Calculated properties

| formula | symmetry | method | result |
|---|---|---|---|
| Bi<sub>6</sub>VO<sub>8</sub>(PO<sub>4</sub>)<sub>2</sub> | No. 5 | r²SCAN+U | sizes of spin moments (with spin-orbit coupling, V) 0.79 μB |
| CePuCl<sub>6</sub> | No. 174 | r²SCAN+U | sizes of spin moments (with spin-orbit coupling, Ce) 0.98 μB; sizes of spin moments (with spin-orbit coupling, Pu) 4.63 μB; net spin moment (with spin-orbit coupling) 5.84 μB per formula unit |
| SrOsTeO<sub>6</sub> | No. 149 | r2SCAN | sizes of spin moments (with spin-orbit coupling, Os) 1.03 μB |
| Hg<sub>2</sub>NpBr<sub>4</sub> | No. 2 | r²SCAN+U | sizes of spin moments (with spin-orbit coupling, Np) 3.66 μB; net spin moment (with spin-orbit coupling) 3.88 μB per formula unit |